Simulation summary

Formula	Symmetry	Case	Functional	Remark	Result
the aqueous cleavage of the Ge-O bond of Ge(OH)3-OSiH3 (a cluster model of SiGe's oxide) by H3PO4	-	3 further explicit waters, etchant at 1 mol/L, associative path	LC-ωPBE-D3(BJ)/SMD//B3LYP-D4	this method missed its lab check; in ωB97M-V/SMD it lies below a neighboring minimum, so is no barrier from that side	Gibbs free energy of TS3 (Ge-O bond cleavage) relative to the separated reactants at 25 °C 39.2 kJ/mol
4H-SiC	-	Au$_{\mathrm{C}}$, 2b site, 4 Si neighbours, mean distance 1.88 Å, μ$_{i}$ = μ$_{i}$(elemental phase)	HSE	not checked against measurements	charge-state -1 formation energy (E$_{F}$ at the VB maximum) 10.47 eV
rutile NbO$_{2}$	P4$_{2}$/mnm	crystal structure from r2SCAN	GGA-PBEsol	the lattice has imaginary phonons at 295 K in one or more functionals	Sharvin conductance per unit area through the (001) plane 0.973 ×10¹⁵ S/m²; Sharvin conductance per unit area through the (100) plane 0.504 ×10¹⁵ S/m²; Sharvin conductance per unit area through the (110) plane 0.466 ×10¹⁵ S/m²; Sharvin conductance per unit area through the (101) plane 0.900 ×10¹⁵ S/m²; Sharvin conductance per unit area through the (111) plane 0.847 ×10¹⁵ S/m²
gas-phase reaction HF + SiH(OSiH3)3 → H2 + SiF(OSiH3)3	-	second reactant: a molecular model of a hydride; surface modeled: silica	transition-state theory with Eckart tunneling on ωB97M-V//ωB97X-D3(BJ)	not checked against measurements	base-10 logarithm of the limiting high-pressure rate constant k$_{∞}$ in cm³ molecule⁻¹ s⁻¹ at 100 °C -28.9; base-10 logarithm of the limiting high-pressure rate constant k$_{∞}$ in cm³ molecule⁻¹ s⁻¹ at 200 °C -25.6; base-10 logarithm of the limiting high-pressure rate constant k$_{∞}$ in cm³ molecule⁻¹ s⁻¹ at 300 °C -23.3; base-10 logarithm of the limiting high-pressure rate constant k$_{∞}$ in cm³ molecule⁻¹ s⁻¹ at 400 °C -21.7
MoSi2	I4/mmm	Pd on Mo's site at the stacking fault on (110), with a shift of 1/4[1-11]	RPBE on r2SCAN geometries	not checked against measurements	segregation energy at the site closest to the fault plane (negative = bound) 0.523 eV; segregation energy at the lowest-energy site near the fault (negative = bound) -0.059 eV
initially bare amorphous InGaZnO4, after adsorbing 7.7 HF per nm²	-	1.16 nm² cell	r2SCAN+rVV10	a rebuilt layer, which a real surface needn't reach; from a provisional projection; one patch of a glass that a learned potential made	mean ICOHP of the intact back bonds to Ga, In, Zn before the modification (surface O bonded to 1 H of the added atoms) -4.76 eV; mean ICOHP of the intact back bonds to Ga, In, Zn after the modification (surface O bonded to 1 H of the added atoms) -3.64 eV
EtSH adsorbed on bare wurtzite ZnO(10-10)	-	coverage 0.75 per nm², reacted: split into C2H5S (on Zn) and H (on O), 1 S-H bond opened	ωB97M-V//r2SCAN+rVV10	not checked against measurements; other products may be lower	energy of reactive adsorption from the gas phase, negative for exothermic adsorption -1.70 eV
bare Cu(111)	-	ordered monolayer of the carboxylic acid C13H26O2 (R-COOH → RCOO* + ½ H2, R = dodecyl)	BEEF-vdW on rev-vdW-DF2 geometries	this kind of calculation missed its lab check	most stable coverage by energy per molecule (among 3.64, 4.55 and 5.21) 3.64 molecules/nm²
WSi$_{2}$	-	step edge parallel to [1$\bar{1}$0] between (110) terraces, C11b structure, unreconstructed, one layer high, from the vicinal (2 2 -1) surface with terraces 15.6 Å wide, lowest-energy edge termination in PBEsol at midway chemical potentials, whose least coordinated atom is Si with 5 neighbours, with 1 more Si atom per period than the crystal and its terraces would have	LDA on rescaled PBEsol geometries	rough, as it depends on the slab's thickness; such dipoles came out smaller than the few measured ones	step-induced dipole moment μ per edge repeat (μ > 0 lowers the work function) -0.009 D
bare W(110) surface	-	inhibitor layer of (diethylamino)trimethylsilane (bound by SiMe3(NEt2) → SiC7H18N* + ½ H2), in-plane cell area 1.48 nm²	rev-vdW-DF2//r2SCAN+rVV10	r2SCAN+rVV10 missed its lab check on layers' densities and losses	saturation packing density, limited by available sites or by a loss of over 0.9 eV in energy gain relative to the first molecule 2.0 molecules per nm²
the gas-phase reaction Al2(C2H5)6 → 2 Al(C2H5)3	-	-	r2SCAN-D4//PBE0-D3(BJ)	not checked against measurements	dissociation enthalpy ΔH$_{diss}$ at 298 K 101.7 kJ/mol
H/Ru(0001) (1 ML, fcc hollow)	-	N atom (bonded to 2 C and Hf; N-C 1.45 Å, N-Hf 2.05 Å; one of 2 alike) of intact adsorbed Hf(NMe2)4, surface coverage 0.99 nm⁻²	r2SCAN ΔSCF on r2SCAN+rVV10 geometries	its lab check passed, but had no case like this; partly dissociated, with a bond stretched by over 18%; a bond of the surface opens; the hole is probably overscreened in this small cell; a charge-transfer final state, so the main line may lie higher	Fermi-referenced N 1s XPS binding energy calibrated to a single measured peak 397.61 eV